formula	symmetry	case	method	remark	result	observed
BaSrTi2O6	Pm	neutral O vacancy (site 3 of 4), 30-atom cell, from the pure elements	MACE-MPA-0 (machine-learned potential)	-	energy of formation 4.99 eV	-
InAuPdSn	P3m1	(11-20) surface, 8.4 Å film	DFT (PBEsol)	-	WF 4.42 eV	-
ordered Zr₀.₅Ti₀.₅H	Pmmm	neutral vacant zirconium site (Va_Zr), 32-atom cell, μi = μi(pure element)	PBE+rVV10L	doubtful: it includes the strain energy of another functional's geometry	energy of formation 2.15 eV	-
fcc Co	-	(111) surface, 6.0-Å-thick slab	WC	-	calculated bandgap energy 0.00 eV	bulk Co (A1, Fm-3m): band gap = 0 eV (metallic, no gap)
AlGa₄AsPSb₃	P1	-	DFT (PBE)	doubtful: the gap is so narrow that the bands may be inverted	direction-averaged hole mass mh (harmonic mean) 0.046 mₑ	-
ordered In₀.₃₇₅Ga₀.₆₂₅Sb	Pm	substitutional tin on the gallium site (Sn_Ga) (site 4 of 5), 1 out of 10	DFT (PBE)	-	a-axis length 7.875 Å; unit cell dimension b 4.557 Å; c-axis length 14.98 Å; average distance from the impurity site to the 4 nearest atoms 2.907 Å; relative change in volume per atom 2.013 %	-
GaAl3N2As2	R3m	neutral Ga-on-As antisite (next to 4 Al), 32-atom cell	DFT (PBEsol)	-	electronic density of states near the Fermi level (within about 0.4 eV) 0.157 states/eV per atom	-
GaIn₃Se₃S	Cm	freestanding sheet, 2-layer-thick film	r²SCAN+D4	-	direction-averaged hole mass mh (harmonic mean) 2.771 mₑ	-
AlGaO₃	R3c	(112̄0) surface, 7.4-Å-thick slab	HSE06@PBE	-	electron affinity (EA) 4.60 eV	-
Ga₂InAs₃	P3m1	(112̄0) surface, 8.2-Å-thick slab	optB88-vdW	-	IP 5.03 eV	-
HfCa₆O₈	Fm3̄m	-	DFT (PBEsol)	-	a-axis length 9.486 Å	-
FeCu₂GeS₄	Fmm2	substitutional lithium on the iron site (Li_Fe), 1 out of 4	DFT (PBE)	doubtful: the moment doesn't fit the electron count, so bands are partly filled on this k-mesh	total spin magnetic moment of the cell 3.639 μB; maximum site-projected spin moment 3.070 μB	-